{"formula": "V2PdPtGe2", "sg": "Pmc21, #26", "xc": "PBEsol", "remark": "not the ground state", "calculated density [g/cm^3]": 10.48, "mean nearest-neighbor separation [angstrom]": 2.465, "unit-cell edge length a [angstrom]": 3.904, "cell parameter along the b axis [angstrom]": 7.405, "c-axis lattice parameter [angstrom]": 6.014, "average nearest-neighbor distance at the 15-coordinate V site [angstrom]": 2.924}
{"formula": "Ti2CrCoPt2Al2", "sg": "F222, #22", "xc": "PBEsol+DMFT", "highest long-lived on-site d-electron moment in the paramagnetic (PM) phase [μB]": 0.505, "highest instantaneous on-site magnetic moment of the d electrons [μB]": 1.882, "quasiparticle mass enhancement factor m*/mb": 1.493}
{"formula": "FeCoRuGe", "sg": "P3m1, #156", "case": "P3m1 order with 33% unlike pairs", "xc": "N12", "DOS near EF (about ±0.4 eV) [states/eV per atom]": 1.006, "spin polarisation in the vicinity of the Fermi level [%]": -38.42, "maximum local spin moment [μB]": 2.757}
{"formula": "Ir12Co2Ni", "sg": "I4/m, #87", "xc": "PET-OMat-S (machine-learned potential)", "average volume per atom [Å³ per atom]": 14}
{"formula": "ScRuZn5", "sg": "P4/mmm", "case": "+1.2% biaxial strain in the (001) plane", "xc": "r2SCAN+D3(BJ)-ATM", "computed bandgap [eV]": 0.0}
{"formula": "Rb2CuAgHfTe4", "sg": "C222, #21", "xc": "PET-OMat-S (machine-learned potential)", "average volume per atom [Å³ per atom]": 35}
{"formula": "Cu2NI", "sg": "P-6m2, #187", "xc": "AM05", "remark": "doubtful: it includes the strain energy of another functional's geometry", "heat of formation [eV per atom]": 0.9}
{"formula": "C6H8O4", "sg": "P1", "case": "at 2 GPa", "xc": "DD-r2SCANH", "computed bandgap [eV]": 6.6}
{"formula": "BeCu2GeS4", "sg": "I-4, #82", "case": "-1.5% biaxial strain in the (001) plane", "xc": "MGGAC", "computed bandgap [eV]": 1.9}
{"formula": "MgLa2CoO6", "sg": "R-3, #148", "case": "+0.8% uniaxial strain along [0001]", "xc": "CHGNet 0.3.0 (machine-learned potential)", "average volume per atom [Å³ per atom]": 12}
{"formula": "huntite-type YAl3B4O12", "xc": "GLLB-SC", "remark": "doubtful", "electron effective mass [m₀]": 2.19}
{"formula": "Mn2CoPd9", "sg": "P4/mmm, #123", "xc": "EV93", "DOS near EF (about ±0.4 eV) [states/eV per atom]": 0.914, "spin polarisation in the vicinity of the Fermi level [%]": -23.92, "maximum local spin moment [μB]": 3.917}
{"formula": "AlB4NP4", "sg": "R3m", "case": "at 5 GPa", "xc": "GFN1-xTB (tight binding)", "DOS near EF (about ±0.2 eV) [states/eV per atom]": 0.120}
{"formula": "LaGa", "sg": "Pm-3m, #221", "xc": "HSEsol", "computed bandgap [eV]": 0.0}
{"formula": "Sc2HfPd", "sg": "P4/mmm, #123", "xc": "HSE06", "heat of formation [eV per atom]": -0.5}
{"formula": "MoZr3Se6Te2", "sg": "P3m1, #156", "case": "at 4.5 GPa", "xc": "r2SCAN+rVV10", "unit-cell edge length a [angstrom]": 3.653, "c-axis lattice parameter [angstrom]": 24.01, "calculated density [g/cm^3]": 6.574, "mean nearest-neighbor separation [angstrom]": 2.660, "average nearest-neighbor distance at the 6-coordinate Mo site [angstrom]": 2.658}